Calculated properties

| Compound | System | Method | Remark | Result |
|---|---|---|---|---|
| amorphous InGaZnO₄ quenched at 270 K/ps | O atom (bonded to 3 Ga; to 3 Ga and 1 Zn without the defect; 3.64 Å from the defect) at an O vacancy holding two H (charge 0; as two H on metals; the missing O was bonded to 2 Ga and 1 Zn; nearest metals Zn at 1.8 Å, Ga at 2.0 Å, Ga at 2.2 Å, In at 3.6 Å and Zn at 3.7 Å) | LAK on r²SCAN geometries | such values missed their lab check; a learned potential made the glass; includes a lasting rearrangement of the glass | electric quadrupole coupling constant C_Q of the O-17 nucleus -4.67 MHz |
| amorphous InGaZnO_x (In/Ga/Zn molar ratio 1/3/2) | O atom (bonded to 2 Ga and 1 Zn; 3.54 Å from the defect) at interstitial H (charge -1; as a hydroxyl; nearest metals Ga at 2.4 Å, Zn at 2.5 Å, Zn at 2.5 Å, Zn at 2.7 Å and Ga at 2.7 Å) | LAK on r²SCAN geometries | such values missed their lab check; a learned potential made the glass; metals trap two of the electrons, and in HSE06 such forms are almost never as stable as charge +1; includes a lasting rearrangement of the glass | electric quadrupole coupling constant C_Q of the O-17 nucleus 4.32 MHz |
| amorphous InGaZnO_x (In/Ga/Zn molar ratio 3/2/1) | O atom (bonded to 1 In and 3 Ga; to 1 In and 2 Ga without the defect; 3.09 Å from the defect) at interstitial H (charge -1; as H on metal; nearest metals Ga at 1.6 Å, In at 2.5 Å, In at 2.7 Å, Ga at 3.2 Å and Ga at 3.3 Å) | HSE06 on r²SCAN geometries | such values missed their lab check; a learned potential made the glass; usually not the lowest form at this charge; includes a lasting rearrangement of the glass | electric quadrupole coupling constant C_Q of the O-17 nucleus -3.04 MHz |
| amorphous In-Zn mixed oxide with a molar In-to-Zn ratio of 1:2 | O atom (bonded to 1 In and 3 Zn; 2.99 Å from the defect) at an O vacancy (charge 0; the missing O was bonded to 1 In and 3 Zn; nearest metals In at 1.9 Å, Zn at 2.0 Å, Zn at 2.5 Å, Zn at 2.6 Å and Zn at 3.3 Å) | LAK on r²SCAN geometries | such values missed their lab check; a learned potential made the glass; the structure isn't a minimum in HSE06; includes a lasting rearrangement of the glass | electric quadrupole coupling constant C_Q of the O-17 nucleus -1.05 MHz |
| amorphous In-Ga-Zn oxide (In:Ga:Zn = 2:1:1) | O atom (bonded to 2 In and 1 Zn; to 2 In and 1 Ga without the defect; 2.14 Å from the defect) at an O vacancy (charge +2; the missing O was bonded to 2 In and 2 Zn; nearest metals Zn at 1.8 Å, Zn at 2.1 Å, In at 2.3 Å, In at 2.7 Å and Ga at 3.3 Å) | LAK on r²SCAN geometries | such values missed their lab check; a learned potential made the glass; includes a lasting rearrangement of the glass | electric quadrupole coupling constant C_Q of the O-17 nucleus 5.73 MHz |
| amorphous InGaZnO_x (In/Ga/Zn molar ratio 4/2/3) | O atom (bonded to 1 Ga and 3 Zn at 1.82 to 2.46 Å), no defects, quench #5 | HSE06 on r²SCAN geometries | such values missed their lab check; a learned potential made the glass | electric quadrupole coupling constant C_Q of the O-17 nucleus -4.06 MHz |
| amorphous InGaZnO_x (In/Ga/Zn molar ratio 2/1/2) | O atom (neighbours Ga at 1.85 Å (which has 4 O), Zn at 1.93 Å (4 O), Zn at 2.05 Å (4 O), Zn at 2.12 Å (4 O); 3.62 Å from the defect) at an O vacancy holding one H (charge +1; as H on metal; the missing O was bonded to 1 In, 1 Ga and 1 Zn; nearest metals Ga at 1.6 Å, Zn at 2.0 Å, In at 2.4 Å, Zn at 3.5 Å and Zn at 3.7 Å) | LAK on r²SCAN geometries | such values missed their lab check; a learned potential made the glass | electric quadrupole coupling constant C_Q of the O-17 nucleus -3.06 MHz; quadrupolar asymmetry 0.10 |
| amorphous InGaZnO_x (In/Ga/Zn molar ratio 5/1/6) | O atom (bonded to 2 In and 2 Zn at 1.93 to 2.24 Å), no defects, quench #2 | DFT (r2SCAN) | such values missed their lab check; a learned potential made the glass; the sign means little, as η is near 1 | electric quadrupole coupling constant C_Q of the O-17 nucleus 2.13 MHz; quadrupolar asymmetry 0.91 |
| amorphous In-Ga-Zn oxide (In:Ga:Zn = 2:1:3) | O atom (bonded to 1 In, 1 Ga and 2 Zn; 3.36 Å from the defect) at an O vacancy holding two H (charge 0; as two H on metals; the missing O was bonded to 1 In and 2 Zn; nearest metals Zn at 2.2 Å, In at 2.2 Å, Zn at 2.4 Å, In at 2.9 Å and Zn at 3.2 Å) | LAK on r²SCAN geometries | such values missed their lab check; a learned potential made the glass | electric quadrupole coupling constant C_Q of the O-17 nucleus 1.97 MHz |
| amorphous InGaZnO_x (In/Ga/Zn molar ratio 3/1/2) | O atom (bonded to 4 In; 2.75 Å from the defect) at an O vacancy holding one H (charge -1; as H on metal; the missing O was bonded to 3 In and 1 Zn; nearest metals In at 1.7 Å, In at 2.1 Å, In at 2.5 Å, In at 2.7 Å and Zn at 3.7 Å) | HSE06 on r²SCAN geometries | such values missed their lab check; a learned potential made the glass; it may ionize in a larger cell; metals trap two of the electrons, and in HSE06 such forms are almost never as stable as charge +1 | electric quadrupole coupling constant C_Q of the O-17 nucleus 2.78 MHz |
| amorphous In-Ga mixed oxide with a molar In-to-Ga ratio of 1:1 | O atom (bonded to 3 Ga; 2.50 Å from the defect) at an O vacancy holding one H (charge +1; as H on metal; the missing O was bonded to 1 In and 2 Ga; nearest metals Ga at 1.8 Å, In at 2.0 Å, Ga at 2.7 Å, Ga at 3.0 Å and In at 3.2 Å) | HSE06 on r²SCAN geometries | such values missed their lab check; a learned potential made the glass | electric quadrupole coupling constant C_Q of the O-17 nucleus 5.04 MHz |
| amorphous In-Ga oxide (In:Ga = 2:1) | O atom (bonded to 3 In and 1 Ga; 2.99 Å from the defect) at an O vacancy (charge +2; the missing O was bonded to 2 In and 2 Ga; nearest metals Ga at 2.2 Å, In at 2.6 Å, In at 2.7 Å, Ga at 2.7 Å and Ga at 3.4 Å) | DFT (r2SCAN) | such values missed their lab check; a learned potential made the glass | electric quadrupole coupling constant C_Q of the O-17 nucleus 1.51 MHz; quadrupolar asymmetry 0.75 |